Within r²SCAN+rVV10, Cs₂PbNp₃S₈ (space group R3m) is found to have an electron effective mass m* of 18.00 mₑ.